Computed values

At the transition-state theory on r2SCAN+rVV10 level, tricarbonyl(trimethylenemethane)ruthenium adsorbed on a full inhibitor layer of diethyl sulfide (bound by Et2S → C2H5S* + C2H5*; 2.2 per nm²), less one molecule per cell, on bare TiN(100) (1.78 nm² cell, gas at 10 Pa) (remark: not checked against measurements; with estimated vibrations) shows a log10 of the fractional coverage of physisorbed or chemisorbed intact molecules in equilibrium with the gas at 250 °C, not counting reactions of -4.2.